Calculated properties

According to r2SCAN+rVV10, a t-ZrO2 (101) slab in vacuum (P42/nmc, 5 cation layers) (indexing cell 3.6 Å × 3.6 Å × 5.2 Å, H2O uptake of 5 per 45 Å² per side) (remark: not checked against measurements) has a longitudinal surface stress along the 7.19 Å edge of the surface cell (negative if compressive) of -1.16 N/m, a surface stress perpendicular to the 7.19 Å cell edge (tensile positive) of 1.04 N/m and an absolute shear surface stress along the 7.19 Å lattice vector of 0.05 N/m.